{"compound": "orthorhombic Na3BaSr2Sb3", "space_group": "Amm2, orthorhombic", "method": "r2SCAN+rVV10", "distance to the next valence band [eV]": 0.05}